Computed values

| Compound | Space group | System | Functional | Remark | Result | lab value |
|---|---|---|---|---|---|---|
| PbLaAlS4 | P21/m | - | DFT (r2SCAN) | - | hole mass (harmonic mean over directions) 0.894 m_e | - |
| CdHg3Mg4S2Se6 | Cm | - | PBEsol+D3(BJ) | - | electron effective mass 0.08 m_e | - |
| C2H8ClNOGe | P-1 | - | G0W0+BSE | - | binding energy of the lowest direct exciton 1.601 eV; energy of the lowest bright exciton 5.368 eV; refractive index at 589 nm with excitons 1.642 | - |
| Cu2CoAl4 | P4/mmm | - | MACE-MPA-0 (machine-learned potential) | - | formation energy -0.3 eV/atom | - |
| ZnZr | Pm-3m | - | PET-OMat-S (machine-learned potential) | - | formation energy -0.3 eV/atom | - |
| LaRhNiSnSb | P4/nmm | - | BEEF-vdW | - | density of states within about 0.2 eV of the Fermi level 0.728 states/eV per atom | - |
| Cu2InAlO4 | P2/m | at 4.5 GPa | hybrid DFT (HSE06) | - | calculated smallest direct gap 2.790 eV | - |
| Mo2Re2S3Te5 | P3m1 | at 1.5 GPa | rVV10 | - | volume 22 Å³/atom | - |
| Ta7Mo | I4/mmm | +1% equibiaxial strain in (001) | EAM (force field) | - | energy relative to the unstrained cell 2.618 meV/atom; mean in-plane stress, positive in tension 2.378 GPa | - |
| lead(IV) fluoride | C2/c | - | DFT (r2SCAN) | doubtful: it includes the strain energy of another functional's geometry | formation energy -2.0 eV/atom | PbF4 (I4/mmm): formation enthalpy -222.3 kcal/mol, or -1.928 eV/atom (single crystal, 298 K) |
| MgHg2Te3 | Cmc21 | - | DFT (r2SCAN) | - | electron effective mass 0.07 m_e | - |
| NbWRuNi5 | Pmm2 | -2% equibiaxial strain in (001) | DFT-PBEsol | - | volume 12 Å³/atom | - |